[r²SCAN+rVV10] a-Y2Si2O7, reaction Y-O + H2O → Y-OH + H-O of one molecule with one Y-O bond, at one 2.32 Å bond picked for a low transition state, with the attacked Y bonded to 8 O, and the leaving O to 1 Si and 2 Y at angles of 100° and 163° to the bond, before the molecule comes (remark: a learned potential made the glass): net charge on the attacked Y by Bader partitioning = 2.32 e, atoms-in-molecules (AIM) net charge of the leaving oxygen = -1.56 e